* Cl–Si(O)–Si–NH2 dimers at +0.72% strain: Quantum ESPRESSO (PBE, equivalent core) Si 2p shift of the right atom 0.45 eV
* WSe₂ doped to 10^20.6 cm⁻³ with niobium and grown at 1000 °C with the anion chemical potential a fraction 0.75 of the way from the anion-poor to the anion-rich limit: our DFT code (r2SCAN) log10 of the holes per cm³ 20.60, acceptor level 0.0823 eV, supersaturation -0.267 eV
* crystalline RuAl (B₂) at Al-richness level 0.6: VASP (PBEsol) share of the leading facets 93.4 %, mean work function 3.24 eV, mean surface stress -1.70 N/m
* ilmenite NaSbO₃ (space group R3̄), face: (0 0 1): r²SCAN mean surface energy of the equilibrium shape 0.67 J/m², share of the equilibrium shape on its main form of face 46 %, flatness of the equilibrium shape 2.97, elongation of the equilibrium shape 1, sphericity of the equilibrium shape 0.77, formation energy of a 5 nm particle -1.705 eV per atom
* SrScSb (space group P4/nmm): r2SCAN+rVV10 computed band gap 0.00 eV
* Si: silicon with 1 P added and 3 Si removed, in charge state −1, structure d8ca18: our DFT code (PBEsol) energy from the start -0.46 eV
* H|Ge2|CH3 at −2.5% strain with 12×10¹² holes per cm²: Quantum ESPRESSO (PBE, charged gate) gate voltage -0.554 V, capacitance-equivalent thickness 1.71 nm
* 4H-SiC, doped with 10^17.9 cm⁻³ B, grown at 1800 °C with anion share 0.9: VASP (PBEsol with hybrid band edges) log10 of the holes per cm³ 15.79, log10 of the compensating charge per cm³ 14.03, log10 of the solubility per cm³ 18.95, supersaturation -0.728 eV